DFT results

optB88-vdW//rev-vdW-DF2 run on reaction Ti(N(CH3)2)2Cl2* → Ti(CH3NCH2)(N(CH3)2)Cl2* + H* on Si-terminated C54-TiSi2(111) precovered with 3.7 N(CH3)2 per nm², slab area 1.36 × 10⁻¹⁴ cm² per cell (remark: the same calculation in rev-vdW-DF2 missed its lab check on clean surfaces' barriers; it binds differently on the clean surface) finished: change in apparent activation energy relative to the clean surface, both measured from the gas phase = 1.33 eV
RPBE on rescaled r2SCAN geometries run on TaN in P-62m, I trapped at a vacancy of Ta, the lowest of the inequivalent Ta sites, I next to 3 N and 1 Ta, including the vacancy's formation, I taken from HI with release of H2, removed Ta referred to the pure element (remark: not checked against measurements) finished: solution energy E_sol excluding zero-point energy = 7.94 eV, solution energy with zero-point vibrational energy (ZPVE) evaluated at the r2SCAN level = 7.96 eV
r2SCAN+rVV10//rev-vdW-DF2 run on CH2C(CH2)NC* fragmentation step giving CH2CCH2* + CN* on a NiSi(111) slab with an Ni/Si mixed termination (remark: not checked against measurements) finished: ΔrE for separately adsorbed species = -0.51 eV
r2SCAN ΔSCF on r2SCAN+rVV10 geometries run on bare amorphous HfO2, Cl atom (bonded to Hf of the surface) of reacted HCl (split into Cl (on Hf) and H (on O)), coverage 0.84 per nm² (remark: its lab check passed, but had no case like this; one small patch, and a learned potential made the glass; other products may be lower) finished: Cl 2p3/2 binding energy (referenced to the vacuum level of the adsorbate-free surface, calibrated to one measured line) = 203.60 eV